Simulation summary

effective-mass theory with HSE06 parameters and dopant level predicts that InP with 4×10¹³ cm⁻³ C at +0.6% strain has a binding energy of 35.8 meV.
LDA predicts that Hf on nitride planes Al·Al·Al·Ga·Al·Al on GaN at −0.6% strain, In in channel plane 2 (remark: planes in order from the GaN) has a least buckling of a nitride plane of 0.56 Å and a depth of the electron gas of 3.37 Å.
DFT-PBE gives rock-salt TiC in Fm-3m, No. 225 a net moment of 0.00 μB/atom.
DFT-r2SCAN predicts that AcPdSi3 in I4mm, No. 107 has an energy of formation of -0.68 eV/atom.